{"compound": "cubic CH4", "space_group": "I-43m, cubic", "system": "under 1 GPa", "method": "rVV10", "remark": "doubtful: two programs disagree under rVV10", "volume [Å3/atom]": 8}
{"compound": "NiRuAl3", "space_group": "Cmmm", "method": "DFT (r2SCAN)", "E_f [eV per atom]": -0.6}
{"compound": "tetragonal Br5 Cl1 Cs2 Zr1", "space_group": "I4mm, tetragonal", "method": "hybrid DFT (HSE06)", "computed minimum direct band gap [eV]": 4.035}
{"compound": "HfSe", "space_group": "P63/mmc", "method": "PET-OMat-S (machine-learned potential)", "E_f [eV per atom]": -1.1}